Q: What does PBEsol give for the (100) surface of GeSiO4 (space group P-421m) (4.3 Å film)?
A: The ionization potential is 8.68 eV.

Q: What does PW91 give for a (11-20)-oriented surface of Li2HCl (space group No. 166) (11.6 Å slab)?
A: The electron affinity (EA) is 1.79 eV.

Task: estimate the PBE result for a (10-11)-oriented surface of hexagonal GeSb2Te4 (space group No. 166) (11.2 Å slab).
Answer: E_surf 0.21 J/m2

Task: estimate the MACE-MPA-0 (machine-learned potential) result for ScGa3O6 (space group No. 8).
Answer: heat of formation -2.35 eV/atom